First-principles data

According to harmonic transition-state theory on rev-vdW-DF2, *BH$_3$ → *BH$_2$ + *H on Ru(0001) predosed with oxygen to 11.8 atoms nm⁻² (supercell area of 1.02 nm²) (remark: this method missed its lab check on clean surfaces' barriers; any barrier to entering the layer is left out) has a log10 of the reaction probability per collision from the gas (300 °C, if the layer doesn't block it) of 0.0. According to harmonic transition-state theory on RPBE//rev-vdW-DF2, the reaction CH3CH(CH3)OH* → CH3CH(CH2)OH* + H* on Rh(111) precovered with 6.0 Cl per nm² (1.01 nm² cell) (remark: any barrier to entering the layer is left out; may be too fast, as any rise to the separated fragments isn't counted) has a log10 of the reaction probability per collision from the gas (300 °C, if the layer doesn't block it) of -16.3. At the harmonic transition-state theory on RPBE//rev-vdW-DF2 level, *MoOF$_4$ → *MoF$_4$ + *O on Mo(110) predosed with fluorine to 10.7 atoms nm⁻² (supercell area of 1.12 nm²) (remark: the layer has a lower arrangement that the search missed; the layer rearranges into a higher form than its reference, and a lower one may exist; the barrier may be far too high, as the top wasn't joined to the reactant; no saddle, as the path falls straight to the products; may be too fast, as any rise to the separated fragments isn't counted) shows a log10 of the reaction probability per collision from the gas (300 °C, if the layer doesn't block it) of -5.7.